[transition-state theory on rev-vdW-DF2//r2SCAN+rVV10] OH/H-terminated Si(100)-(2×1) (one of each per dimer, all OH on the same side of the dimer row), aniline adsorbed, A = 1.18 nm² per cell (remark: not checked against measurements): k_B T² d ln k_des/dT for molecular desorption at 250 °C = 0.66 eV, decadic logarithm of the molecular desorption rate constant in s⁻¹ at 150 °C = 9.9, decadic logarithm of the molecular desorption rate constant in s⁻¹ at 250 °C = 11.5, decadic logarithm of the molecular desorption rate constant in s⁻¹ at 350 °C = 12.5, decadic logarithm of the molecular desorption rate constant in s⁻¹ at 450 °C = 13.2
[DFT (LDA)] monoclinic HfO2, space group P21/c, doped with yttrium (6.25% of cation sites) and containing 1.56% compensating oxygen vacancies, Hf30Y2O63 SQS supercell, one configuration, matched to the polar phase's (001) plane at 0% biaxial strain, own lowest-energy orientation (remark: not checked against measurements): shortest cell edge in the pseudocubic setting = 4.993 angstrom, b_pc (a_pc ≤ b_pc ≤ c_pc) = 5.194 angstrom, pseudocubic long-axis length = 5.230 angstrom
[r2SCAN+rVV10] tetragonal Hf0.5Zr0.5O2 (P42/nmc) whose cation sites are 3.12% Y and 3.12% Ga and whose O sites are 1.56% vacant for charge compensation, relaxed lattice parameters and positions (zero stress), one Hf15Zr15YGaO63 SQS, no configurational averaging: average QTAIM atomic charge of Y = 2.26 e, average QTAIM atomic charge of Hf = 2.73 e, average QTAIM atomic charge of Zr = 2.69 e, average QTAIM atomic charge of Ga = 2.00 e, average QTAIM atomic charge of O = -1.36 e
[rev-vdW-DF2//r2SCAN+rVV10] bare Ru(10-10) surface, etch step NF3(g) → F (on 1 Ru) + NF2 (on 1 Ru) (NF3 breaking its N-F bond), surface area of 0.92 nm² per cell (remark: not checked against measurements; its electronic state is in doubt; r2SCAN+rVV10's magnetism here may be an artefact): reaction energy relative to the separated reactants = -3.10 eV